Simulation summary

According to r²SCAN+rVV10, NbWSi4(010) surface (Cmmm) (t_film = 12.1 Å) has a work function of 4.4 eV.
At the PET-OMAD-S (machine-learned potential) level, the (010) surface of M'-YTaO4 (P2/c) (11.1 Å film) shows a specific surface energy of 0.7 J m⁻².
At the DFT (PBEsol) level, InGaAsP (I2_12_12_1) shows an atomic volume of 24 Å^3/atom.
According to LAK, the point defect Ga_Se[0] (3-fold site) in lacunar spinel GaTa4Se8 (supercell size: 26 atoms) has a density of states within about 0.4 eV of the Fermi energy of 0.272 states/eV per atom.
According to DFT (PBE), LiNbS3 (R3c) has a lattice parameter a of 6.319 Å, a lattice parameter c of 17.02 Å, a density of 3.319 g/cm^3, an average nearest-neighbor distance ⟨dNN⟩ of 2.362 Å and a closest atom–atom distance of 2.315 Å.
At the PBEsol+D3 level, ordered CdSe0.4Te0.6(100) surface (I-4m2) (t_film = 6.7 Å) shows a conduction band minimum below the vacuum level of 3.9 eV.
At the DFT (PBEsol) level, Fe5Ni(010) surface (Cmmm) (t_film = 3.9 Å) shows a specific surface energy of 2.7 J m⁻².
According to DFT (r2SCAN), the point defect V_Si[0] in B2 SiRu (32-atom supercell, Ru-rich conditions) has a ΔEf of -0.4 eV.